First-principles data

With r2SCAN + Boltzmann transport with a constant mean free path, we obtain for 1T-Ta2CS2 (P-3m1) (r2SCAN structure) (remark: this method missed its lab check; without dispersion, so weakly bound layers or chains may lie too far apart; the mean Hall coefficient's sign depends on the scattering that is assumed; so anisotropic that a polycrystal's value can lie far from the mean; numerically unsure, as it hardly conducts in one direction) an ordinary Hall effect (OHE) coefficient in a weak a-axis magnetic field at 295 K (negative for electrons) of -5.23 ×10⁻¹⁰ m³/C, a low-field ordinary RH (295 K, H ∥ c) of -4.61 ×10⁻¹⁰ m³/C and an orientationally averaged weak-field ordinary Hall coefficient at 295 K of -5.03 ×10⁻¹⁰ m³/C.
Calculations on the reaction Mo(CH2CCH2)Cp(CO)2* → MoCp(CO)2* + CH2CCH2* on Mo(321) with rev-vdW-DF2 (remark: this method puts whole depositions too far uphill) yield a reaction energy E_rxn, non-interacting separate adsorbates of -0.73 eV.
Calculations on a Zn atom (bonded to 4 O; 2.63 Å from the defect) at interstitial H (charge -1; as H on metal; nearest metals Ga at 1.6 Å, Ga at 2.3 Å, Zn at 2.6 Å, Zn at 3.1 Å and Zn at 3.3 Å) in a-InGaZnO (In:Ga:Zn = 1:3:6) with r2SCAN (remark: such values missed their lab check; a learned potential made the glass; usually not the lowest form at this charge) yield a ⁶⁷Zn quadrupole coupling C_Q (eQV_zz/h) of -17.3 MHz and a η (EFG) of 0.89.
With HSE06 (relaxed in HSE06), we obtain for the O-site N dopant in amorphous InGaZnO (In/Ga/Zn = 3/2/1) (O site with bonds of 1.87 Å to Ga, 2.04 and 2.09 Å to Zn and 2.10 Å to In before substitution) (remark: a learned potential made the glass; not checked against measurements, and a related check on crystals missed; one site in one model) an energy of reaction of ½N2 with the oxygen vacancy of charge 0 to give a filled site of charge -1 (Fermi level at the bottom of the conduction band, negative if energetically favourable) of 0.02 eV and an energy of reaction of ½N2 with the oxygen vacancy of charge +2 to give a filled site of charge -1 (Fermi level at the bottom of the conduction band, negative if energetically favourable) of 0.00 eV.
Calculations on an In atom (bonded to 6 O; 3.75 Å from the defect) at an O vacancy holding one H (charge -1; as H on metal; the missing O was bonded to 3 In and 1 Zn; nearest metals Zn at 1.6 Å, In at 2.1 Å, In at 2.2 Å, In at 3.6 Å and In at 3.7 Å) in amorphous In-Ga-Zn oxide (In:Ga:Zn = 4:1:1) with r2SCAN (remark: not checked against measurements; a learned potential made the glass; it may ionize in a larger cell; metals trap two of the electrons, and in HSE06 such forms are almost never as stable as charge +1; includes a lasting rearrangement of the glass; without the cell's charged background, about 0.2 eV higher per unit of positive charge; with the core hole its sign may differ) yield an initial-state In 1s core-level binding energy shift relative to the In average in the defect-free film of 0.14 eV and an initial-state In 1s core-level shift (CLS) from the same atom's binding energy in the pristine structure of -0.01 eV.
Calculations on the band of the bend of SiH bonded to two Cl and Ge (the lower in wavenumber of 2 such; one mode per cell) at the reacting site after the step SiH2Cl2(g) → SiHCl2* + H* (at two bonded surface atoms (bare Ge and bare Ge)) on otherwise H-passivated (110) surface of Si (1.3 nm² supercell) with PBEsol (remark: not checked against measurements; the product may have lower forms) yield an infrared intensity per cell for polarization perpendicular to the surface of 57 km/mol.
Calculations on the elementary step CH3NCH* + * → CH3NC* + H* on Cu(111) with optB88-vdW//rev-vdW-DF2 (remark: the same calculation in rev-vdW-DF2 missed its lab check) yield an activation energy from the adsorbed reactant of 0.99 eV.
With r2SCAN+rVV10, we obtain for HfCp2Me2 adsorbed on bare monoclinic WO3(001) (intact molecule, surface coverage 0.92 nm^-2) (remark: at best metastable, as a reacted form is lower in r2SCAN+rVV10) a deformation energy of the surface of 0.21 eV, an adsorbate preparation energy of 0.20 eV, an interaction energy between the distorted adsorbate and distorted surface of -1.52 eV and a nonlocal correlation contribution to the adsorption energy (dispersion) of -0.59 eV.
Calculations on the elementary step CH3CH2CH2CH3* + * → CH3CH2CH2CH2* + H* on Ru(10-15) with rev-vdW-DF2 yield a TS C···H distance (bond cleavage) of 1.53 Å, a magnitude of the TS imaginary frequency with the slab atoms held fixed of 836 cm⁻¹, a q_Bader(ads) at the TS of -0.12 e and an E_ZPE(TS) − E_ZPE(IS) of -0.17 eV.
Calculations on a single gas-phase pair of neutral N and Ru atoms (lowest-energy state found, zero impact parameter, as a function of c.m. collision energy) with scalar-relativistic LDA (remark: not checked against measurements) yield an internuclear separation at closest approach for E = 1000 eV of 0.4226 Å and an internuclear separation at closest approach for E = 3000 eV of 0.2751 Å.
Calculations on an O atom (bonded to 1 In, 2 Ga and 1 Zn; 3.43 Å from the defect) at an O vacancy holding one H (charge -1; as H on metal; the missing O was bonded to 1 In, 1 Ga and 2 Zn; nearest metals Zn at 1.6 Å, Zn at 1.9 Å, Ga at 2.2 Å, In at 2.6 Å and Ga at 3.0 Å) in amorphous InGaZnO4 cooled from the melt at 3 K/ps with r2SCAN (remark: such values missed their lab check; a learned potential made the glass; metals trap two of the electrons, and in HSE06 such forms are almost never as stable as charge +1; the sign means little, as η is near 1) yield a nuclear quadrupole coupling constant C_Q of ¹⁷O of 2.53 MHz and a η (EFG) of 0.99.
Calculations on anatase-phase TiO2 with 2 La substituted for Ti and 1 O atom removed in a cell of 16 formula units (lowest-energy configuration found, zero stress) with PBEsol (remark: the same calculation in r2SCAN+rVV10 missed its lab check; the rutile cell is partly reconstructed; the rutile cell can't hold a distortion that may lower it; the anatase cell is partly reconstructed; these methods wrongly put other TiO2 phases below rutile) yield a ΔE vs. rutile of -65.2 meV per formula unit.